First-principles data

Li2TaNbO6 (space group R3); HSE03 (remark: doubtful: it includes the strain energy of another functional's geometry); alloy formation enthalpy from the R-3 parent compounds LiNbO₃ and LiTaO₃: 1.106 meV per atom